First-principles data

formula; symmetry; method; result
AuCuGe; P4/nmm, no. 129; DFT (r2SCAN); "avg. Bader charge (Cu) 0.23 e; avg. Bader charge (Au) -0.51 e; avg. Bader charge (Ge) 0.29 e"
Ti5NiPd4; P4/mmm; DFT (r2SCAN); "avg. Bader charge (Ti) 1.25 e; avg. Bader charge (Ni) -1.30 e; avg. Bader charge (Pd) -1.24 e"